Computed values

DFT (r2SCAN) predicts that ZnSc<sub>6</sub>S<sub>4</sub> (C2/m) has a crystallographic density D<sub>x</sub> of 3.65 g/cm³, a formation energy ΔE<sub>cp</sub> relative to the most competing phases of 85 meV atom⁻¹, a cohesive energy of the solid of 4.95 eV per atom and an electronic density of states at the Fermi level N(E<sub>F</sub>) of 0.47 per eV per atom. a learned potential (on structures that it relaxed and DFT didn't) gives HfTeO<sub>5</sub> (C2/c) (ion: O, by: vacancy, directions: 3) a MLIP migration energy for three-dimensional vacancy-mediated O diffusion of 2.38 eV. r2SCAN+U gives La16MgNi7Ir8O48 (P-1) a modulus of rigidity of 56 GPa and a Young's modulus E of 151 GPa. r2SCAN+rVV10 predicts that neutral V<sub>Cd</sub> in BeCdSn<sub>2</sub>P<sub>4</sub> (I-4) has a M<sub>tot</sub>(with vacancy) − M<sub>tot</sub>(pristine) of 0.00 μB. DFT (r2SCAN) gives ZrCr<sub>2</sub>Al<sub>20</sub> (Fd-3m) a maximum local magnetic moment of 1.70 μB, a saturation magnetic polarisation J<sub>s</sub> of 0.10 T, an absolute value of the spin polarization at E<sub>F</sub> of 9 % and a magnetic energy difference ΔE = E<sub>other</sub> − E<sub>FM</sub> (lowest-energy other order) of 63 meV per magnetic atom. DFT (r2SCAN) predicts that a neutral Sc vacancy in Sc4AgAlSi4 (P4/m) has a M<sub>tot</sub>(with vacancy) − M<sub>tot</sub>(pristine) of 0.00 μB. DFT (r2SCAN) gives Sc<sub>5</sub>SiSe<sub>4</sub> (I4/m) a crystallographic density D<sub>x</sub> of 4.61 g/cm³, a formation energy ΔE<sub>cp</sub> relative to the most competing phases of 4 meV atom⁻¹, a cohesive energy of the solid of 5.16 eV per atom and an electronic density of states at the Fermi level N(E<sub>F</sub>) of 0.48 per eV per atom. PBE0 predicts that CsYI4 (C2/c) has a DFT-PBE0 energy gap E<sub>g</sub> of 4.68 eV. DFT (r2SCAN) predicts that SrNd<sub>63</sub> (Fm-3m) has a V/N of 36 Å^3/atom. r2SCAN+rVV10 predicts that Na<sub>2</sub>Pb<sub>2</sub>S<sub>3</sub> (P-3m1) has an E<sub>f</sub> of -0.8 eV per atom. hybrid DFT (HSE06) gives iridium diphosphide (P2<sub>1</sub>/c) a computed energy band gap of 1.2 eV. In experiments on it, the optical gap is 1.1 eV (300 K, direct). hybrid DFT (HSE06) predicts that BaAg<sub>2</sub>SnS<sub>4</sub> (I222) has a computed lowest direct bandgap of 2.10 eV, a crystallographic density D<sub>x</sub> of 4.86 g/cm³ and a formation energy ΔE<sub>cp</sub> relative to the most competing phases of -48 meV atom⁻¹. When it is measured, the density is 5.003 g/cm³ (orthorhombic, single crystal, X-ray density).